Computed values

the formation of Mo(SiH$_3$O)(OH)Br$_2$ from MoO$_2$Br$_2$ and SiH$_4$ via gas-phase addition was studied in ωB97M-V//ωB97X-D3(BJ) (remark: not checked against measurements), where its activation enthalpy at 298 K (from separated reactants, singlet path) equals 180.0 kJ/mol.